Calculated properties

## pyrite-type rhodium ditelluride, element: Te
r2SCAN+rVV10, harmonic results
1D u_rms(Te) at 298 K (r2SCAN+rVV10): 0.078 Å